DFT results

Q: What does hybrid DFT (HSE06) give for TlTeI3 [P1]?
A: The calculated electronic band gap is 2.05 eV.

Task: estimate the HSE06 with independent particles result for YCuTe2 [P3m1] (wavelength: 248).
Answer: HSE06 absorption coefficient at 248 nm 90.92 per μm and electronic contribution to the relative permittivity from HSE06 bands at the independent-particle level 9.20